DFT results

crystal, theory, G_iso [GPa], E_iso [GPa], isotropic transverse contraction ratio, C11 [GPa], C12 [GPa], C13 [GPa]
rock-salt MgS, revTPSS, 55.1, 133, 0.211, 150, 40.5, 40.5